Calculated properties

Compound  Symmetry  Case  Theory  Remark  E_vac − E_CBM [eV]  measured
trigonal ordered CrSe0.5S1.5  P3m1, #156  (0001) face, terminated by S over Cr and Se, from the bulk band edges  r2SCAN+rVV10  -  6.09  -
triclinic Ba1 F12 Sb2  P-1, #2  (-1 1 1) face, terminated by F over half a layer of F, F, Sb, F, 2 F and Ba, from the bulk band edges  HSE  -  4.56  -
Ba3BiRuIrO9  Cc  (110) surface, ending in half a plane of Ba2Bi2 over O and 2 O, from the bulk band edges  HSE  -  2.24  -
huntite-type YSc3(BO3)4  -  (10-11) face, terminated by O over O and B, from the bulk band edges  HSE  -  1.66  -
tetragonal Ag2 Ge1 Te4 Zn1  I-4, #82  (1 1 2) face, terminated by half a layer of Te over Ag2ZnGe, from the bulk band edges  HSE  -  5.21  -
trigonal Br9 Rb3 Sb2  P-3m1, #164  (10-12) face, terminated by half a layer of Br over Sb, from the bulk band edges  HSE  -  3.77  -
jacobsite (MnFe2O4)  -  (1 0 0) face, terminated by half a layer of Mn over 2 O, from the bulk band edges  HSE  -  3.79  -
Er3CuSnS7  P63  (10-10) surface, ending in half a plane of Cu over S, from the bulk band edges  HSE  4f levels left out  4.03  -
monoclinic As4 S3 Se2  C2/c, #15  (0 1 0) face, terminated by S over Se2S2, from the bulk band edges  r2SCAN+rVV10  -  4.26  -
tetragonal Cd1 Hg2 S4 Zn1  I-42m, #121  (0 0 1) face, terminated by half a layer of Hg over 2 S, from the bulk band edges  r²SCAN  -  4.96  -
SrBiMnFeO6  R3  (11-20) surface, ending in 2 O over O, from the bulk band edges  r2SCAN+U  -  4.89  -
rhombohedral Na1 Nd1 Se2  R-3m, #166  (10-14) face, terminated by Na1 Nd1 Se2 over Na1 Nd1 Se2, from the bulk band edges  r2SCAN+rVV10  4f levels left out  3.18  -
monoclinic Mg1 P4  P21/c, #14  (0 0 1) face, terminated by P over 2 P, from the bulk band edges  r²SCAN  -  4.58  -
monoclinic Ca1 O4 Si1 Sr1  P21/m, #11  (0 0 1) face, terminated by Sr over O, from the bulk band edges  HSE  -  -1.71  -
spurrite (Ca5Si2O8(CO3))  -  (1 0 0) face, terminated by half a layer of Ca over O, O, O, Ca, SiO, SiO, Ca, O, O, O, 2 Ca and O, from the bulk band edges  HSE  -  -1.13  -
lambda-NdBO3  -  (0 0 1) face, terminated by O over Nd, from the bulk band edges  r²SCAN  4f levels left out  0.11  -
tetragonal As2 Ba2 O2 Zn3  I4/mmm, #139  (1 0 3) face, terminated by half a layer of ZnO over BaZn, from the bulk band edges  r²SCAN  -  2.74  -
monoclinic C5H6O6U  P21/c, #14  (0 1 1) face, terminated by O over half a layer of O and H, from the bulk band edges  HSE  -  4.12  -
orthorhombic Co1 Cs2 F6 K1  Immm, #71  (0 0 1) face, terminated by half a layer of Cs over F, from the bulk band edges  HSE  -  2.74  -
B-Ta2O5  -  (2 0 -1) face, terminated by O over O (out of 3 O), Ta, O, 2 O (out of 3 O) and Ta, from the bulk band edges  r²SCAN  -  5.98  Ta2O5 (phase not stated): electron affinity 3.3 eV
monoclinic H1 O2 Y1  P21/m, #11  (1 0 0) face, terminated by H over 2 O, from the bulk band edges  r²SCAN  -  0.54  -
monoclinic Mn1 O8 S2  C2/m, #12  (1 0 0) face, terminated by O over S, O and 2 O, from the bulk band edges  HSE  -  7.48  -
scheelite-type LiBiF4  -  (0 0 1) face, terminated by 2 F over LiBi, from the bulk band edges  HSE  -  2.75  -
orthorhombic Fe2 Se2 Tl1  Cmcm, #63  (1 1 0) face, terminated by Se over Tl, from the bulk band edges  r²SCAN  -  3.78  -